We ran DFT-PBE on the point defect Mg_In in indium gallium aluminum nitride InGaAl₂N₄ in #156 (1 in every 4 substituted) and found that its substitutional energy is -0.9 eV.

When In substituting for Si (site 2 of 3) in SiC in Imm2 (1 in 15) is calculated with DFT (LDA) (remark: doubtful: it includes the strain energy of another functional's geometry), the substitutional energy is 2.2 eV.

We ran revTPSS on the point defect Br_Te in Sn₃Se₂Te in #164 (1 in every 4 substituted) (remark: doubtful: it includes the strain energy of another functional's geometry) and found that its substitutional energy is 0.1 eV.

When the point defect Hg_Ga in indium gallium aluminum phosphide In₃GaAlP₅ in #160 (1 in every 4 substituted) is calculated with SevenNet-l3i5 (machine-learned potential), the substitutional energy is 1.3 eV.

When the point defect Ge_Si (8-fold site) in lanthanum magnesium silicide LaMg₄Si₃ in #123 (1 in every 12 substituted) is calculated with PET-OMat-S (machine-learned potential), the substitutional energy is -0.3 eV.

When the point defect Sn_Ga (next to 1 Ga and 3 Se) in Ga₂TeSe in #160 (1 in every 14 substituted) is calculated with PBE+D3(BJ) (remark: doubtful), the substitutional energy is 1.0 eV.

We ran PBE+D3 on Au substituting for Cd in wurtzite CdS in P63mc (1 in 18) (remark: doubtful: it includes the strain energy of another functional's geometry) and found that its substitutional energy is 2.4 eV.

We ran WC on the point defect Pd_Au (2-fold site) in gold phosphide Au₂P₃ in #12 (1 in every 12 substituted) (remark: doubtful: it includes the strain energy of another functional's geometry) and found that its substitutional energy is -0.2 eV.

When the point defect As_Se (site 2 of 2) in CdZn₄S₃Se₂ in #8 (1 in every 6 substituted) is calculated with DFT (LDA) (remark: doubtful), the substitutional energy is 1.9 eV.

We ran DFT-PBE on the point defect N_O (site 1 of 8) in zinc indium aluminum oxide Zn₂InAl₃O₈ in #1 (1 in every 16 substituted) (remark: doubtful: it includes the strain energy of another functional's geometry) and found that its substitutional energy is 4.8 eV.

When Mn substituting for Li in LiH in Fm-3m (1 in 27) is calculated with DFT-r2SCAN, the substitutional energy is 1.8 eV.

We ran PBE+D3 on Si substituting for P (site 9 of 10) in Ga10AlInP10As2 in P1 (1 in 10) (remark: doubtful: it includes the strain energy of another functional's geometry) and found that its substitutional energy is 1.3 eV.

When the point defect In_Sn in SnSi₃C₂Ge₂ in #156 (1 in every 4 substituted) is calculated with DFT (LDA) (remark: doubtful: it includes the strain energy of another functional's geometry), the substitutional energy is -0.4 eV.

We ran MACE-MPA-0 (machine-learned potential) on the point defect Ag_Zn in magnesium zinc oxide Mg₃ZnO₄ in #221 (1 in every 4 substituted) and found that its substitutional energy is 3.0 eV.

When O substituting for C in Nb2SC MAX phase in P63/mmc (1 in 8) is calculated with DFT-PBE (remark: doubtful: it includes the strain energy of another functional's geometry), the substitutional energy is -0.5 eV.

When the point defect Sb_Mg (next to 3 S and 1 Se) in Mg₂SSe in #160 (1 in every 14 substituted) is calculated with MACE-MPA-0 (machine-learned potential), the substitutional energy is 3.5 eV.